Ge1 In1 N2 Zr4 in #187 / r²SCAN / volume: 16.7 Å³/atom
As1 Co2 S2 Sb1 in #4, +3% uniaxial strain along [001] / MS1 / calculated band gap: 0.90 eV
Ba3 Bi2 Ca2 O2 in #115, on the lattice of Sr3Ca2Bi2O2 / MACE-MPA-0 (machine-learned potential) (remark: without LO-TO splitting) / highest zone-center phonon: 366 cm-1
Au1 Cl1 S2 in #20 / r2SCAN+D3(BJ) (remark: without LO-TO splitting) / highest zone-center phonon: 649 cm-1
Ge1 Si3 V3 W1 in #6 / PET-OMat-S (machine-learned potential) / bulk modulus: 167 GPa
ordered ZnSn₀.₅Si₀.₅SbP in #1 / GW (G0W0@HSE06) / calculated band gap: 1.34 eV
B2Ga4As3Sb3 in P3m1 / PBEsol / volume: 22.4 Å³/atom
Al1 Au2 Li1 Zn1 in #156 / HSE06 / lowest optical phonon at the zone centre (negative if imaginary): 73.84 cm⁻¹